First-principles data

PBEsol predicts that PdTa (space group P4/nmm, #129) (biaxially strained by +3% in the (001) plane) has a lowest optical phonon frequency at Γ (imaginary shown as negative) of 125.9 1/cm.